methylated amorphous SiO2 (a model of SiOCH), with 2.8 Si-CH3 and 1.4 OH per nm², reaction OH* + OctSH → C8H17S* + H2O (OctSH = 1-octanethiol), 2.90 nm² cell; r2SCAN+rVV10 (remark: this method missed its lab check on barriers; one patch of a glass that a learned potential made; the slab may have a lower form); barrier height measured from the adsorbed state: 1.57 eV; E$_{TS}$ − E(separated reactants): 0.68 eV
otherwise adsorbate-free Si(001)-(2×1), reaction Br* + H* → HBr(g) (recombinative desorption) at neighbouring atoms of two dimers in one row (Si-Br and Si-H), 2.36 nm² cell; HSE06-D3(BJ)//r2SCAN+rVV10 (remark: r2SCAN+rVV10 missed its lab check on barriers; no saddle was found; the reference surface relaxed to a lower form); barrier height: 2.78 eV